optB88-vdW//r2SCAN+rVV10 run on amorphous HfO2 with 6.7 OH per nm², tetrakis(dimethylamido)hafnium adsorbed on a full inhibitor layer of methoxytrimethylsilane (bound by SiMe3(OMe) + H* → SiC3H9* + CH4O; 2.5 per nm²), less one molecule per cell,, 1.19 nm² cell (remark: not checked against measurements; one patch of a glass that a learned potential made) finished: molecular E_ads, negative for exothermic adsorption = -1.26 eV